DFT results

According to ωB97M-V without VV10//ωB97X-D3(BJ), gaseous AlMe3 (name: trimethylaluminium (TMA)) has a dipole moment of 0.03 D.
According to HSE06 hybrid DFT, vacancy-compensated Lu-doped Pca2₁ Hf0.5Zr0.5O2, Lu on 18.8% of cation sites and vacancies on 4.69% of O sites (stress-free, one quasi-random Hf13Zr13Lu6O61 cell) (remark: not checked against measurements; the polar phase is strongly distorted) has a lattice constant a of 5.246 Å, a lattice constant b of 5.088 Å and a lattice constant c of 5.129 Å.
At the PBE0-D3(BJ) level, the gas-phase reaction AsH2Et → AsH + C2H6 (remark: not checked against measurements) shows a reaction enthalpy at 298 K of 126.1 kJ/mol and a reaction entropy at 298 K and 1 bar of 133 J/(mol K).
At the ωB97M-V//ωB97X-D3(BJ) level, the gas-phase dissociative ionization e⁻ + GaCl(NMe2) → GaCl + NMe2⁺ + 2 e⁻ (remark: not checked against measurements; a ground state's spin is unsure; the ion is taken intact, though it has a lower isomer) shows a thermochemical threshold energy at 0 K of 9.56 eV.
According to DLPNO-CCSD(T)/CBS//B3LYP-D4 plus ωB97M-V/SMD solvation, Si-Si scission by HF2⁻(aq) (Si model cluster: SiH2(OH)-SiF3) (3 further explicit waters, etchant at 1 mol/L, associative path) (remark: this method missed its lab check; the change with temperature is unreliable) has a log10 of the Eyring rate per bond in s⁻¹ (80 °C, 1 mol/L of etchant) of 6.3.
At the rev-vdW-DF2 level, Rh(cyclo[CCH2CH2CHCHCH2CH2CH])(EtCp) adsorbed on Rh(211) shows a shortest bond from adsorbate Rh to surface Rh of 2.59 Å, a shortest bond from adsorbate C to surface Rh of 2.04 Å, a shortest bond from adsorbate H to surface Rh of 1.92 Å, a longest C-C bond length within the adsorbate of 1.54 Å, a longest Rh-C bond length within the adsorbate of 2.27 Å and a C-H bond length within the adsorbate of 1.15 Å.
At the r2SCAN meta-GGA level, As on Si's site next to C on Si's site in diamond cubic Si (Fd-3m) (charge -1, C3v symmetry, local vibrational mode: the only one, 2-fold degenerate) shows a harmonic wavenumber of 783 cm-1, a harmonic wavenumber (64-site cell, one k-point) of 800 cm-1 and a harmonic wavenumber (¹³C in place of ¹²C at the defect's C) of 758 cm-1.
At the HSE06 ΔSCF on r2SCAN geometries level, interstitial Ga in zinc-blende GaAs (F-43m) (charge +1, atom: As with 5 Ga at 2.46 to 2.88 Å, 2.9 Å from the defect) (remark: such values missed their lab check; one k-point can split like atoms by about 0.3 eV) shows a core-level As 3d binding-energy shift (relative to the perfect crystal) of 0.29 eV.
At the r2SCAN on HSE06 geometries level, a substitutional Cu atom in diamond (C) (charge 0, spin 3/2, about Td symmetry, nucleus: C with 3 C at 1.50 Å and 1 Cu at 1.79 Å, 1.79 Å from the atom with the most spin, mean of 4 alike) shows a net spin on the atom (in its Voronoi cell) of 0.365 electrons.
At the scalar-relativistic r2SCAN level, the iron–mercury neutral-atom pair in isolation (lowest electronic state found, spin-unrestricted) shows a net number of unpaired spins (1.8 Å apart) of 4, a net number of unpaired spins (2 Å apart) of 4, a net number of unpaired spins (2.2 Å apart) of 4, a net number of unpaired spins (2.4 Å apart) of 4 and a net number of unpaired spins (2.6 Å apart) of 4.
According to B3LYP-D4/C-PCM, the fourth intermediate in the aqueous cleavage of the Ge-O bond of GeF3-OGe(OH)3 (a cluster model of GeO2) by HF (3 further explicit waters, etchant at 1 mol/L, associative path; at this point: adduct) has a Ge-O distance (bond to the leaving group) of 2.096 Å.
According to ωB97M-V//ωB97X-D3(BJ), the gas-phase dissociation GeMeF2⁻ → GeMeF⁻ + F (remark: not checked against measurements) has a dissociation energy at 0 K of 5.74 eV.
At the HSE06//r2SCAN+rVV10 level, the reaction NH2(surface) + 1/2 Br2(g) → Br(surface) + 1/2 N2(g) + H2(g) on rearranged NH2/NH-terminated amorphous Si3N4 after replacement of 0.9 NH2/nm² with Br (1.16 nm² cell) (remark: not checked against measurements; its edge-sharing tetrahedra may be unusually reactive; one patch of a glass that a learned potential made) shows a mean reaction energy (from zero up to this coverage) of 0.10 eV.
At the HSE06 on r2SCAN+rVV10 geometries level, layered hexagonal AlN co-doped with 8.33 cat% Ca and 4.17 cat% Ta, held flat (stress-free, one quasi-random Al42Ca4Ta2N48 cell) (remark: this method missed its lab check) shows a theoretical band gap (counting any defect levels) of 2.90 eV.
At the LAK on r2SCAN geometries level, an O atom (bonded to 2 Ga and 1 Zn; to 1 In and 2 Ga without the defect; 3.81 Å from the defect) at an O vacancy (charge +2; the missing O was bonded to 2 In and 1 Ga; nearest metals Ga at 2.0 Å, In at 2.0 Å, In at 2.9 Å, In at 3.4 Å and Ga at 3.5 Å) in amorphous In-Ga-Zn oxide (In:Ga:Zn = 1:2:1) (remark: such values missed their lab check; a learned potential made the glass; includes a lasting rearrangement of the glass) shows a quadrupole coupling C_Q of ¹⁷O of 3.51 MHz.
According to r2SCAN+rVV10, butyltrihydroxysilane adsorbed on bare Mo(110) (1.12 nm² cell) has a shortest distance from the molecule's Si to the surface's Mo of 2.63 Å, a shortest distance from the molecule's O to the surface's Mo of 2.21 Å, an elongation of the molecule's most stretched Si-O bond on adsorption of 18 % and a net Bader charge of the adsorbed molecule of -0.87 e.
At the LAK on r2SCAN geometries level, an O atom (bonded to 1 In, 1 Ga and 1 Zn; 4.00 Å from the defect) at interstitial H (charge -1; as a hydroxyl; nearest metals Zn at 2.5 Å, In at 2.7 Å, Ga at 2.9 Å, In at 3.0 Å and In at 3.0 Å) in amorphous InGaZnO4 quenched at 270 K/ps (remark: such values missed their lab check; a learned potential made the glass; it may ionize in a larger cell; metals trap two of the electrons, and in HSE06 such forms are almost never as stable as charge +1) shows a quadrupole coupling C_Q of ¹⁷O of 5.04 MHz.
At the a collision-limit estimate on ωB97M(2)//PBE0-D3(BJ) level, the gas-phase reaction InBr3(NH2Me) → InBr3 + MeNH2 (remark: not checked against measurements) shows a log10 of an upper bound on the high-pressure rate constant in s⁻¹ (200 °C) of 3.5, a log10 of an upper bound on the high-pressure rate constant in s⁻¹ (300 °C) of 6.0 and a log10 of an upper bound on the high-pressure rate constant in s⁻¹ (400 °C) of 7.8.
According to HSE06 hybrid DFT, Ag_W in free-standing monolayer 2H-WSe2 (remark: such sites, shapes and spins missed their lab check) has a distance from the Ag atom to its nearest neighbour, Se (charge -2) of 2.57 Å and a Bader charge of the Ag atom (charge -2) of 0.34 e.
At the PBEsol on HSE06 geometries level, interstitial H (charge -1; 0.5 Å into the amorphous SiO2 from the interface; nearest its centre are H at 0.0 Å, Hf at 1.8 Å and O at 2.5 Å) in a stack of amorphous HfO2 on amorphous SiO2 (remark: atoms' shifts narrowly missed their lab check; one small model of the interface; includes a wider rearrangement of the stack) shows an initial-state Si 2p binding-energy shift caused by the defect (one atom 2.9 Å from the defect's centre) of -0.28 eV, an initial-state O 1s binding-energy shift caused by the defect (one atom 3.0 Å from the defect's centre, the lower in value of 2 sorts there) of -0.35 eV, an initial-state O 1s binding-energy shift caused by the defect (one atom 3.0 Å from the defect's centre, the higher in value of 2 sorts there) of -0.05 eV, an initial-state O 1s binding-energy shift caused by the defect (mean over 2 atoms 3.1 Å from the defect's centre) of -0.26 eV, an initial-state Si 2p binding-energy shift caused by the defect (one atom 3.2 Å from the defect's centre) of -0.46 eV and an initial-state Si 2p binding-energy shift caused by the defect (one atom 3.3 Å from the defect's centre) of 0.22 eV.
According to r2SCAN+rVV10, polar orthorhombic (Pca21) HfO2 with Ce on 6.25% of the cation sites ((111) film at +2% biaxial strain, one quasi-random Hf30Ce2O64 cell) (remark: not checked against measurements) has a mean static permittivity (at fixed strain) of 24.5, a static permittivity normal to the film (at fixed strain) of 22.9, a mean optical permittivity of 4.87, a static permittivity along the long axis a (at fixed strain) of 21.0, a static permittivity along b (at fixed strain) of 26.7 and a static permittivity along the polar axis c (at fixed strain) of 25.9.
According to r2SCAN+rVV10, antipolar orthorhombic (Pbca) Hf0.5Zr0.5O2 with Zn on 6.25% of the cation sites and compensating vacancies on 3.12% of the O sites (stress-free, one quasi-random Hf15Zr15Zn2O62 cell) (remark: not checked against measurements) has a shortest edge of the pseudocubic cell of 5.004 Å, a middle edge of the pseudocubic cell of 5.084 Å and a longest edge of the pseudocubic cell of 5.224 Å.
According to harmonic transition-state theory on optB88-vdW//rev-vdW-DF2, the reaction Co(PF2)* → Co* + PF2* on Al/Co-terminated CoAl(110) (remark: the same calculation in rev-vdW-DF2 missed its lab check on barriers) has a log10 of the forward rate constant in s⁻¹ (200 °C) of 11.3, a log10 of the forward rate constant in s⁻¹ (300 °C) of 11.5 and a log10 of the forward rate constant in s⁻¹ (400 °C) of 11.7.
According to optB88-vdW//rev-vdW-DF2, N(CH3)2* → CH3NCH2* + H* on the Mo/N-terminated β-Mo2N(001) surface (remark: the same calculation in rev-vdW-DF2 missed its lab check) has an activation barrier from the adsorbed reactant of 0.58 eV.
According to HSE06 hybrid DFT, a pair made of a B-on-Al substitution and a N interstitial in wurtzite AlN (P6_3mc, #186) (in its lowest form at each charge) (remark: not checked against measurements) has a lowest principal value of the elastic dipole (positive if it expands the crystal) (charge -1, Fermi level at the valence band top) of -8.4 eV, a middle principal value of the elastic dipole (positive if it expands the crystal) (charge -1, Fermi level at the valence band top) of -2.1 eV and a highest principal value of the elastic dipole (positive if it expands the crystal) (charge -1, Fermi level at the valence band top) of 14.0 eV.
According to a collision-limit estimate on ωB97M(2)//PBE0-D3(BJ) with Lindemann falloff, the gas-phase reaction AlCl3 → AlCl2 + Cl (remark: not checked against measurements) has a log10 of an upper bound on the rate constant in s⁻¹ (300 °C, in 100 Pa of N2) of -29.6.
According to r2SCAN+rVV10, HF adsorbed on fluorinated hexagonal La2O3(0001), with 15.0 F per nm² (coverage 0.83 per nm², intact) (remark: one of several forms of this termination; the surface is metastable, as it has a lower form) has a net Bader charge on the adsorbate of -0.02 e and a vacuum level shift on adsorption of 0.12 eV.
According to LAK on r2SCAN geometries, a Zn atom (bonded to 4 O; 3.94 Å from the defect) at an O vacancy (charge 0; the missing O was bonded to 2 Ga and 1 Zn; nearest metals Ga at 1.3 Å, Ga at 1.3 Å, Zn at 3.0 Å, Zn at 3.0 Å and Zn at 3.5 Å) in amorphous In-Ga-Zn oxide (In:Ga:Zn = 1:3:6) (remark: such values missed their lab check; a learned potential made the glass; includes a lasting rearrangement of the glass) has a quadrupole coupling C_Q of ⁶⁷Zn of 28.4 MHz.
At the DD-PBE0 on HSE06 geometries level, Ni on Hf's site in monoclinic HfO2 (P21/c) (charge +2, spin 1, about C1 symmetry, nucleus: Ni with 6 O at 1.84 to 2.01 Å, part of the defect, 1.94 Å from the atom with the most spin) (remark: not checked against measurements; a lower, rearranged state exists) shows a quadrupole coupling eQVzz/h of ⁶¹Ni of 14.1 MHz.
According to r2SCAN+rVV10, the band of the O-H stretch of weakly hydrogen-bonded OH bonded to Hf and Si (one mode per cell) at the reacting site after the step Hf-O-H* + ZrCl4 → Hf-O-ZrCl3* + HCl (earlier: HfCl4 binds at O-H and loses Cl as HCl, then H2O replaces the grafted group's Cl with OH, releasing HCl (three times)) on α-cristobalite SiO2(101) with 4.9 single silanols per nm² (1.6 nm² cell) (remark: such values missed their lab check in r2SCAN+rVV10; the product may have lower forms; rough for a hydrogen-bonded group) has an anharmonic wavenumber (Morse estimate) of 3348 cm-1.
According to B2GP-PLYP-D3(BJ)//ωB97X-D3(BJ), the gas-phase ion-pair formation e⁻ + SnMeI3 → SnI3⁻ + CH3⁺ + e⁻ (remark: not checked against measurements) has a thermochemical threshold energy at 0 K of 8.44 eV.
According to RPBE on rescaled rev-vdW-DF2 geometries, Cl_Si in CoSi2(110) (Co/Si-terminated, site depth 3.8 Å) (remark: the same calculation in rev-vdW-DF2 missed its lab check on pure metals) has a substitution energy (Cl taken from gaseous HCl minus ½ H2, Si returned to solid Si) of 3.65 eV.